Computed values

When Cr3Al (Pm-3n) is calculated with r2SCAN, the C_abs/V of a small sphere in water (400–700 nm) is 10 μm²/μm³ and the C_abs/V of a small sphere in water (700–1350 nm) is 4.5 μm²/μm³.
When LaZr2Co9 (R-3m) is calculated with r2SCAN, the volumetric mass density is 8.31 g/cm³.